Computed values

PbNbO3 [Pm-3m] by DFT (r2SCAN) => theoretical band gap 0.0 eV
GaAlBN3 [P3m1] by SevenNet-l3i5 (machine-learned potential) => formation energy -0.7 eV per atom
PbPd2O3 [Cmmm], at p = 8 GPa by DFT-PBEsol => density of states within about 0.2 eV of the Fermi level 0.698 states/eV per atom
Co2PtNi [P4/mmm] by SevenNet-l3i5 (machine-learned potential) => formation energy -0.1 eV per atom
In2PAs [Cm], (001)-plane biaxial strain: +0.8% by DFT-PBEsol => volume 27 Å³ per atom
MnFePtNi [Pmmm], (001)-plane biaxial strain: -2.4% by DFT (LDA) => magnetic moment 0.0 μB per atom
Sr2RuNbO6 [P4/mmm], +1% uniaxial strain along [001] by DFT-PBEsol => density of states within about 0.2 eV of the Fermi level 0.274 states/eV per atom, spin polarisation near the Fermi level -15.64 %, largest spin moment on one atom 0.616 μB, energy relative to the unstrained cell 0.884 meV/atom, uniaxial stress, positive in tension 2.510 GPa
GeSnF2I2, sheet by DFT-PBEsol (remark: doubtful) => electron affinity 4.6 eV
Ti4TaNb2Al9 [Pmmm], (010)-plane biaxial strain: +1% by DFT (LDA) => longest distance from Ti to its first shell of neighbours 2.839 Å, strain normal to the (010) plane -0.557 %
Au10SnBi [C2], [100] axis strained uniaxially by -0.8% by DFT-PBE => volume 19 Å³ per atom
PbSnNF, sheet, both in-plane lattice constants changed by -2.4% by DFT-PBE => electron affinity 5.0 eV
metatelluric acid [P2_12_12_1] by r2SCAN+rVV10 => electron effective mass 0.56 electron masses
GaVCSn [P3m1] by DFT-PBE => density of states within about 0.2 eV of the Fermi level 0.598 states/eV per atom, mean Fermi velocity 2.696 10⁵ m/s, spin polarisation near the Fermi level 19.13 %, largest spin moment on one atom 0.297 μB
PbSiGe2 [P3m1], at 3 GPa by PW91 => density of states at the Fermi level 0.216 states/eV per atom, mean Fermi velocity 4.431 10⁵ m/s
NbSe2, sheet, +0.5% biaxial strain in its plane by DFT (r2SCAN) => lowest optical phonon at the zone centre (negative if imaginary) 128.1 cm⁻¹
Nb2SC [Imm2] by SevenNet-0 (machine-learned potential) => bulk modulus 198 GPa
Si3Ge2Sn [P3m1], -0.5% uniaxial strain along [0001] by r2SCAN+rVV10 (remark: doubtful: so small a gap may close between the k-points) => theoretical band gap 0.0 eV
TaMoTe4, sheet by DFT-PBE => work function 4.8 eV
In3Ga2P4As [R3m], [0001] axis strained uniaxially by -0.75% by DFT-PBE => volume 25 Å³ per atom
H2SnMoO6 [R-3] by DFT (r2SCAN) => formation energy -1.4 eV per atom
ScGaO3 [C2/m] by DFT (r2SCAN) (remark: doubtful) => electron effective mass 1.25 electron masses
Ru4Ge3Si [R3], +2% biaxial strain in the (0001) plane by HSE06@PBE (remark: doubtful: the k-points may have missed a band edge, or a crossing of bands) => theoretical band gap 0.2 eV
ScSbSe3 [R3m] by DFT (r2SCAN) (remark: doubtful: it includes the strain energy of another functional's geometry) => formation energy -1.1 eV per atom
ZrHf2S4Se2 [P3m1] by rSCAN => theoretical band gap 0.7 eV